With rev-vdW-DF2, we obtain for the overall ALD reaction Mo(PF<sub>3</sub>)<sub>6</sub>(g) + 18 H<sub>2</sub>(g) → Mo(s) + 6 PH<sub>3</sub>(g) + 18 HF(g) (remark: this method missed its lab check, putting depositions too far uphill) a reaction energy from total electronic energies of 11.46 eV, a thermodynamic driving force as ΔG of reaction at 200 °C, each gas at 1 bar of 7.08 eV, a thermodynamic driving force as ΔG of reaction at 300 °C, each gas at 1 bar of 5.94 eV and a thermodynamic driving force as ΔG of reaction at 400 °C, each gas at 1 bar of 4.83 eV.